Calculated properties

| Compound | Symmetry | Theory | Remark | Enthalpy of formation [eV per atom] |
|---|---|---|---|---|
| Cu6MoZr | Pmm2 | MACE-MPA-0 (machine-learned potential) | - | 0.1 |
| AlHf6SiC4 | P-6m2 | PET-OMat-S (machine-learned potential) | - | -0.9 |
| ScLa3O6 | Amm2 | r²SCAN | doubtful: it includes the strain energy of another functional's geometry | -3.8 |
| Li8Te3O | Pm-3m | GGA-PBE | - | -1.1 |